Simulation summary

crystal; space group; case; functional; height above the unrelaxed terrace [Å]; shortest F-Al distance [Å]
cubic Al; Fm-3m; atomic fluorine adsorbed on the (111) surface, F* in the middle of the terrace (CN = 1 to terrace Al), one adsorbate per 8.5 Å step length, non-reconstructed (332) vicinal slab, 13.1 Å terraces, close-packed B-step with a triangular microfacet; PBEsol; 2.27; 1.69